{"compound": "wurtzite AlN", "space_group": "#186", "system": "(Zn_Al + Va_N) complex, charge -1, spin 1/2, about Cs symmetry, nucleus: Al with 4 N at 1.87 to 1.89 Å, 3.05 Å from the atom with the most spin", "method": "HSE06 hybrid DFT", "remark": "the isotropic part lacks core polarization", "isotropic ²⁷Al hyperfine coupling a [MHz]": 16.2, "axial ²⁷Al hyperfine coupling b (A∥ = a + 2b) [MHz]": 1.34}
{"compound": "α-Al2O3", "space_group": "R-3c", "system": "C on O's site next to Ga on Al's site, charge +3, spin 1/2, about C1 symmetry, nucleus: Al with 5 O at 1.76 to 2.08 Å and 1 C at 2.16 Å, 2.16 Å from the atom with the most spin", "method": "DD-PBE0 on HSE06 geometries", "remark": "the isotropic part lacks core polarization", "isotropic ²⁷Al hyperfine coupling a [MHz]": 29.2, "axial ²⁷Al hyperfine coupling b (A∥ = a + 2b) [MHz]": 5.25}